Simulation summary

## underdense amorphous InGaZnO4 of density 5.24 g/cm³, O atom (bonded to 2 In and 1 Ga; 2.64 Å from the defect) at interstitial H (charge -1; as H on metal; nearest metals Zn at 1.8 Å, In at 1.9 Å, In at 2.8 Å, Ga at 2.8 Å and In at 3.1 Å)
LAK on r2SCAN geometries results
remark: such values missed their lab check; a learned potential made the glass; usually not the lowest form at this charge
nuclear quadrupole coupling constant C_Q of ¹⁷O: 5.18 MHz